| compound | case | theory | remark | C_Q(¹⁷O) [MHz] |
|---|---|---|---|---|
| a-InGaZnO₄ (low density, 5.53 g/cc) | O atom (bonded to 4 In; 3.43 Å from the defect) at interstitial H (charge +1; as a hydroxyl; nearest metals Zn at 2.5 Å, In at 2.6 Å, In at 2.6 Å, In at 2.7 Å and Ga at 2.9 Å) | HSE06 on r²SCAN geometries | such values missed their lab check; a learned potential made the glass | 3.57 |